Calculated properties

rhombohedral In2Al3NP4 in R3m, rhombohedral by evGW0@r²SCAN => calculated smallest direct gap 0.599 eV
monoclinic SbAlI6 in C2/m, monoclinic by PET-OMat-S+D3(BJ) (machine-learned potential) => energy of formation -0.80 eV/atom
Mg3Zr2TaZn3Sn3 in P-1, P-1 order with 44% unlike pairs by PET-OMAD-S (machine-learned potential) => energy relative to the P-1 order with 67% unlike pairs -6.189 meV/atom
Cu6V2S4TeSe3 in Cm, +1% biaxial strain in the (001) plane by DFT-PBEsol => hole mass (harmonic mean over directions) 0.526 m_e, energy relative to the unstrained cell 0.835 meV/atom, mean in-plane stress, positive in tension 0.733 GPa
SrIn2 in P6/mmm by DFT-PBEsol => volume 28.8 Å³/atom
hexagonal Pd3Ge in P63/mmc, hexagonal by DFT-HSE06 => energy of formation -0.48 eV/atom
monoclinic Na2LaInSe4 in P2/m, monoclinic, at the lattice parameters of Na2LaBiSe4 by DFT-PBEsol => shear modulus (Hill average) 18.11 GPa, Young's modulus (Hill average) 45.38 GPa, Poisson's ratio (Hill average) 0.253, longitudinal speed of sound in a polycrystal 3.405 km/s, transverse speed of sound in a polycrystal 1.958 km/s
Cs3ReH6 in Fm-3m by PET-OMat-S (machine-learned potential) => energy of formation -0.06 eV/atom
CdScPdNi in P4/nmm by AM05 => density of states within about 0.4 eV of the Fermi level 0.479 states/eV per atom
Ni3In2Se2 shandite, -1% axial strain in the [1-100] direction by PET-OMAD-S (machine-learned potential) => volume 16.5 Å³/atom
Nb5Cd in Cmmm by r²SCAN+SOC => volume 18.3 Å³/atom
hexagonal CuZnAs in P63mc, hexagonal, under biaxial strain of -4.5% in the (11-20) plane by DFT-HSE06 (remark: doubtful) => calculated band gap 0.27 eV
orthorhombic ZrNb2C2 in Immm, orthorhombic by r²SCAN+SOC => volume 14.2 Å³/atom
orthorhombic ZrTaN2 in Pmma, orthorhombic, at the lattice parameters of TaNbN2 by WC => density of states within about 0.2 eV of the Fermi level 0.336 states/eV per atom
W2Ru2Cu3Ni in Fmmm by MACE-MPA-0 (machine-learned potential) => volume 13.3 Å³/atom
orthorhombic Mn4PdFe in Amm2, orthorhombic by MACE-MPA-0 (machine-learned potential) (remark: without LO-TO splitting) => top optical phonon 217 cm-1
cubic Ga4PBi3 in P-43m, cubic, at the lattice parameters of Ga4AsBi3 by DFT-r2SCAN => mean distance to the nearest neighbour 2.581 Å, mean distance from the P site to its 4 nearest neighbours 2.481 Å
triclinic Al3B3N3P2As in P1, triclinic by DFT-HSE06 => calculated band gap 0.74 eV
VRh3 in Pm-3m, -1.6% biaxial strain in the (001) plane by DFT-PBEsol => mean Fermi velocity 4.909 10⁵ m/s, energy relative to the unstrained cell 10.85 meV/atom, mean in-plane stress, positive in tension -8.445 GPa
rhombohedral BaZrNi2Sb2 in R3m, rhombohedral by SevenNet-0 (machine-learned potential) => bulk modulus 58 GPa
Sc4Po3Te in Pm-3m by HISS => Poisson's ratio (Hill average) 0.364, longitudinal speed of sound in a polycrystal 3.531 km/s, transverse speed of sound in a polycrystal 1.631 km/s, elastic Debye temperature 182.7 K
orthorhombic RhPt3 in Pmmn, orthorhombic by DFT-PBEsol => bulk modulus 285 GPa
SrPbBi2 in P4/mmm by DFT-HSE06 => volume 32.0 Å³/atom
VMo2TaSe8 in P3m1, on the lattice of VMo2TaS8 by r²SCAN+rVV10 (remark: doubtful: the average over energy may be far from the value at the Fermi level itself, and can even change the other way) => density of states within about 0.4 eV of the Fermi level 0.220 states/eV per atom
orthorhombic IrCu2Al4 in Cmmm, orthorhombic, at 6 GPa by DFT-r2SCAN => density of states within about 0.2 eV of the Fermi level 0.221 states/eV per atom
orthorhombic V4Co in Fmmm, orthorhombic, at 12 GPa by DFT-PBEsol => elastic Debye temperature 392.4 K
rhombohedral Co2Pt2Rh3 in R3m, rhombohedral by MACE-MPA-0 (machine-learned potential) (remark: without LO-TO splitting) => top optical phonon 239 cm-1
Cu3Ag2Sn in Amm2, +3.6% uniaxial strain along [100], other dimensions held by DFT-r2SCAN => density of states within about 0.2 eV of the Fermi level 0.294 states/eV per atom, energy relative to the unstrained cell 8.020 meV/atom, uniaxial stress, positive in tension 4.508 GPa
rhombohedral MgVBr6 in R-3, rhombohedral, under biaxial strain of +1.5% in the (0001) plane by DFT-PBEsol => volume 25.8 Å³/atom
orthorhombic Ca2Pd2Zn in Immm, orthorhombic, sheared by +3.6% between the [010] and [100] axes by DFT-PBEsol => density of states within about 0.2 eV of the Fermi level 0.410 states/eV per atom, energy relative to the unstrained cell 3.078 meV/atom, shear stress 1.414 GPa
Cu2AuTe6 in P-31m by DFT-r2SCAN => density 8.185 g/cm³, mean distance to the nearest neighbour 2.724 Å, lattice constant a 7.047 Å, lattice constant c 5.141 Å, mean distance from the Cu site to its 6 nearest neighbours 2.712 Å
rhombohedral Mo2RuCo3 in R-3m, rhombohedral by TM => net moment 0.73 μB/atom